First-principles data

O-site F neighboring O-site N in ZnO (charge +1, spin 1/2, about Cs symmetry, nucleus: Zn with 1 N at 1.94 Å and 3 O at 1.98 to 1.99 Å, 1.94 Å from the atom with the most spin) was studied in DD-PBE0 on HSE06 geometries (remark: the isotropic part lacks core polarization), where its a_iso(⁶⁷Zn) equals -23.9 MHz and its b(⁶⁷Zn) (hyperfine convention A∥ = a + 2b) equals -2.40 MHz.